DFT results

Crystal	Space group	Functional	Calculated direct gap E$_g$,dir [eV]
LaAuSe$_2$	No. 58	MN15	3.694